Y2PdGe6 (Amm2) by r2SCAN -> plasma frequency ωp 4.07 eV, root mean square (RMS) electron velocity on the Fermi surface 7.38 ×10⁵ m/s, interconnect figure of merit ρλ 23.8 ×10⁻¹⁶ Ω m², smallest intraband plasma frequency 2.40 eV, maximum plasma frequency 4.96 eV, figure of merit ρλ along the optimal transport axis 16.6 ×10⁻¹⁶ Ω m²
copper palladium selenide (CuPdSe2) (Pmna, No. 53) by r2SCAN -> plasma frequency ωp 3.04 eV, root mean square (RMS) electron velocity on the Fermi surface 5.07 ×10⁵ m/s, interconnect figure of merit ρλ 28.6 ×10⁻¹⁶ Ω m², smallest intraband plasma frequency 2.26 eV, maximum plasma frequency 3.73 eV, figure of merit ρλ along the optimal transport axis 19.2 ×10⁻¹⁶ Ω m²
Ba2Pd4InSn (P-3m1) by r2SCAN -> plasma frequency ωp 4.75 eV, root mean square (RMS) electron velocity on the Fermi surface 6.76 ×10⁵ m/s, interconnect figure of merit ρλ 15.8 ×10⁻¹⁶ Ω m², smallest intraband plasma frequency 1.05 eV, maximum plasma frequency 5.77 eV, figure of merit ρλ along the optimal transport axis 10.8 ×10⁻¹⁶ Ω m²
Ti2CO (I4_1/amd, No. 141) by r2SCAN -> plasma frequency ωp 5.74 eV, root mean square (RMS) electron velocity on the Fermi surface 5.80 ×10⁵ m/s, interconnect figure of merit ρλ 8.90 ×10⁻¹⁶ Ω m², smallest intraband plasma frequency 2.68 eV, maximum plasma frequency 6.77 eV, figure of merit ρλ along the optimal transport axis 6.44 ×10⁻¹⁶ Ω m²
barium iron gallium oxide (Ba3Fe2GaO9) (P-3m1, No. 164) by r2SCAN+U -> plasma frequency ωp 1.76 eV, root mean square (RMS) electron velocity on the Fermi surface 2.23 ×10⁵ m/s, interconnect figure of merit ρλ 42.4 ×10⁻¹⁶ Ω m², smallest intraband plasma frequency 1.60 eV, maximum plasma frequency 1.83 eV, figure of merit ρλ along the optimal transport axis 38.6 ×10⁻¹⁶ Ω m²
Yb2OsB6 (Pbam) by r2SCAN -> plasma frequency ωp 0.89 eV, root mean square (RMS) electron velocity on the Fermi surface 0.58 ×10⁵ m/s, interconnect figure of merit ρλ 46.6 ×10⁻¹⁶ Ω m², smallest intraband plasma frequency 0.47 eV, maximum plasma frequency 1.34 eV, figure of merit ρλ along the optimal transport axis 20.7 ×10⁻¹⁶ Ω m²
Sc-Cu-Au compound Sc5CuAu4 (P4/mmm, No. 123) by r2SCAN -> plasma frequency ωp 5.15 eV, root mean square (RMS) electron velocity on the Fermi surface 5.73 ×10⁵ m/s, interconnect figure of merit ρλ 11.0 ×10⁻¹⁶ Ω m², smallest intraband plasma frequency 4.23 eV, maximum plasma frequency 5.55 eV, figure of merit ρλ along the optimal transport axis 9.55 ×10⁻¹⁶ Ω m²
L12 VRh3 by r2SCAN -> plasma frequency ωp 5.68 eV, root mean square (RMS) electron velocity on the Fermi surface 5.68 ×10⁵ m/s, interconnect figure of merit ρλ 9.24 ×10⁻¹⁶ Ω m²
SrPd4CuSb2 (R-3m) by r2SCAN -> plasma frequency ωp 4.61 eV, root mean square (RMS) electron velocity on the Fermi surface 5.36 ×10⁵ m/s, interconnect figure of merit ρλ 13.4 ×10⁻¹⁶ Ω m², smallest intraband plasma frequency 2.47 eV, maximum plasma frequency 5.37 eV, figure of merit ρλ along the optimal transport axis 10.4 ×10⁻¹⁶ Ω m²
ZrTiAuN (Cmcm) by r2SCAN -> plasma frequency ωp 3.02 eV, root mean square (RMS) electron velocity on the Fermi surface 4.03 ×10⁵ m/s, interconnect figure of merit ρλ 24.3 ×10⁻¹⁶ Ω m², smallest intraband plasma frequency 2.45 eV, maximum plasma frequency 3.66 eV, figure of merit ρλ along the optimal transport axis 17.7 ×10⁻¹⁶ Ω m²
V6MnRu (Amm2) by r2SCAN -> plasma frequency ωp 5.12 eV, root mean square (RMS) electron velocity on the Fermi surface 4.19 ×10⁵ m/s, interconnect figure of merit ρλ 8.79 ×10⁻¹⁶ Ω m², smallest intraband plasma frequency 4.81 eV, maximum plasma frequency 5.70 eV, figure of merit ρλ along the optimal transport axis 7.25 ×10⁻¹⁶ Ω m²
La12Cu5In (Immm) by r2SCAN -> plasma frequency ωp 1.87 eV, root mean square (RMS) electron velocity on the Fermi surface 1.94 ×10⁵ m/s, interconnect figure of merit ρλ 29.8 ×10⁻¹⁶ Ω m², smallest intraband plasma frequency 1.78 eV, maximum plasma frequency 1.91 eV, figure of merit ρλ along the optimal transport axis 28.3 ×10⁻¹⁶ Ω m²
Ca-In-Ga compound CaInGa (P6_3mc, No. 186) by r2SCAN -> plasma frequency ωp 1.82 eV, root mean square (RMS) electron velocity on the Fermi surface 5.58 ×10⁵ m/s, interconnect figure of merit ρλ 87.3 ×10⁻¹⁶ Ω m², smallest intraband plasma frequency 1.30 eV, maximum plasma frequency 2.03 eV, figure of merit ρλ along the optimal transport axis 71.1 ×10⁻¹⁶ Ω m²
Sc-Ag-Al compound Sc4AgAl12 (Im-3m, No. 229) by r2SCAN -> plasma frequency ωp 3.29 eV, root mean square (RMS) electron velocity on the Fermi surface 4.85 ×10⁵ m/s, interconnect figure of merit ρλ 23.6 ×10⁻¹⁶ Ω m²
Y-Pd-Sn compound YPd2Sn (P2_1/m, No. 11) by r2SCAN -> plasma frequency ωp 4.50 eV, root mean square (RMS) electron velocity on the Fermi surface 6.06 ×10⁵ m/s, interconnect figure of merit ρλ 15.6 ×10⁻¹⁶ Ω m², smallest intraband plasma frequency 4.13 eV, maximum plasma frequency 4.83 eV, figure of merit ρλ along the optimal transport axis 13.6 ×10⁻¹⁶ Ω m²
Ca2Sc2Sb2O (I4/mmm, No. 139) by r2SCAN -> plasma frequency ωp 2.03 eV, root mean square (RMS) electron velocity on the Fermi surface 2.77 ×10⁵ m/s, interconnect figure of merit ρλ 36.1 ×10⁻¹⁶ Ω m², smallest intraband plasma frequency 1.16 eV, maximum plasma frequency 2.34 eV, figure of merit ρλ along the optimal transport axis 28.1 ×10⁻¹⁶ Ω m²
Sr-Ag-In compound Sr4AgIn (P2_1/m, No. 11) by r2SCAN -> plasma frequency ωp 1.93 eV, root mean square (RMS) electron velocity on the Fermi surface 2.75 ×10⁵ m/s, interconnect figure of merit ρλ 39.9 ×10⁻¹⁶ Ω m², smallest intraband plasma frequency 1.70 eV, maximum plasma frequency 2.14 eV, figure of merit ρλ along the optimal transport axis 32.2 ×10⁻¹⁶ Ω m²
Lu-Ru-Rh compound Lu2RuRh (Fm-3m, No. 225) by r2SCAN -> plasma frequency ωp 6.30 eV, root mean square (RMS) electron velocity on the Fermi surface 7.97 ×10⁵ m/s, interconnect figure of merit ρλ 10.1 ×10⁻¹⁶ Ω m²
Ti2VZn (P4/mmm) by r2SCAN -> plasma frequency ωp 1.88 eV, root mean square (RMS) electron velocity on the Fermi surface 2.00 ×10⁵ m/s, interconnect figure of merit ρλ 30.6 ×10⁻¹⁶ Ω m², smallest intraband plasma frequency 1.53 eV, maximum plasma frequency 2.03 eV, figure of merit ρλ along the optimal transport axis 27.1 ×10⁻¹⁶ Ω m²
Y-Sc-Ga compound YSc3Ga2 (Immm, No. 71) by r2SCAN -> plasma frequency ωp 1.48 eV, root mean square (RMS) electron velocity on the Fermi surface 1.99 ×10⁵ m/s, interconnect figure of merit ρλ 49.3 ×10⁻¹⁶ Ω m², smallest intraband plasma frequency 0.73 eV, maximum plasma frequency 1.83 eV, figure of merit ρλ along the optimal transport axis 36.4 ×10⁻¹⁶ Ω m²
gold tin silicide (Au5SnSi) (P4/mmm, No. 123) by r2SCAN -> plasma frequency ωp 6.35 eV, root mean square (RMS) electron velocity on the Fermi surface 9.35 ×10⁵ m/s, interconnect figure of merit ρλ 12.0 ×10⁻¹⁶ Ω m², smallest intraband plasma frequency 5.35 eV, maximum plasma frequency 6.79 eV, figure of merit ρλ along the optimal transport axis 10.5 ×10⁻¹⁶ Ω m²
Pt-Ag compound Pt3Ag2 (I4/mmm, No. 139) by r2SCAN -> plasma frequency ωp 5.49 eV, root mean square (RMS) electron velocity on the Fermi surface 4.25 ×10⁵ m/s, interconnect figure of merit ρλ 8.39 ×10⁻¹⁶ Ω m², smallest intraband plasma frequency 3.26 eV, maximum plasma frequency 6.32 eV, figure of merit ρλ along the optimal transport axis 6.66 ×10⁻¹⁶ Ω m²
Ac2IrTe (R-3m) by r2SCAN+rVV10 -> plasma frequency ωp 3.75 eV, root mean square (RMS) electron velocity on the Fermi surface 5.66 ×10⁵ m/s, interconnect figure of merit ρλ 20.3 ×10⁻¹⁶ Ω m², smallest intraband plasma frequency 3.69 eV, maximum plasma frequency 3.87 eV, figure of merit ρλ along the optimal transport axis 17.7 ×10⁻¹⁶ Ω m²
nickel ruthenium phosphide (NiRuP) (F-43m, No. 216) by r2SCAN -> plasma frequency ωp 6.26 eV, root mean square (RMS) electron velocity on the Fermi surface 6.83 ×10⁵ m/s, interconnect figure of merit ρλ 8.75 ×10⁻¹⁶ Ω m²